First-principles data

compound; symmetry; case; method; remark; result
Li2Ag4SnGe; P4/nmm; 2 + 2 superlattice; vdW-DF-C09; -; mean density of states in a window of roughly ±0.4 eV centred on EF 0.237 states/eV per atom
Nb2AsP; Imm2; -; LDA (VWN); -; mean density of states in a window of roughly ±0.4 eV centred on EF 0.282 states/eV per atom
TaNbGa6; Cmmm; superlattice with a 1 + 1 repeat; DFT (r2SCAN); -; mean density of states in a window of roughly ±0.4 eV centred on EF 0.180 states/eV per atom
SnGePAs; Cm; -; r2SCAN+SOC; -; mean density of states in a window of roughly ±0.4 eV centred on EF 0.239 states/eV per atom
NbSiC2; P63mc; -; DFT-PBEsol; -; mean density of states in a window of roughly ±0.4 eV centred on EF 0.397 states/eV per atom
Hf2CoP; P21/m; -; DFT (r2SCAN); -; mean density of states in a window of roughly ±0.4 eV centred on EF 0.684 states/eV per atom
AuCuPd; P2/m; 1 + 1 superlattice; DFT (r2SCAN); -; mean density of states in a window of roughly ±0.4 eV centred on EF 0.360 states/eV per atom
FeHgSb2; P-3m1; -; DFT-PBEsol; -; "mean density of states in a window of roughly ±0.4 eV centred on EF 0.794 states/eV per atom; near-EF spin polarization -53.64 %; highest spin magnetic moment among all atomic sites 1.325 Bohr magnetons"
TiNbCu2Al4; P-4m2; -; WC; -; mean density of states in a window of roughly ±0.4 eV centred on EF 0.766 states/eV per atom
α-WSi2; -; -; DFT (LDA); -; mean density of states in a window of roughly ±0.4 eV centred on EF 0.133 states/eV per atom
Ni2GeSi; Pmn21; -; DFT-PBEsol; -; mean density of states in a window of roughly ±0.4 eV centred on EF 0.316 states/eV per atom
Y2Au2SnGe; P3m1; superlattice with a 1 + 1 repeat; DFT (r2SCAN); doubtful; mean density of states in a window of roughly ±0.4 eV centred on EF 0.144 states/eV per atom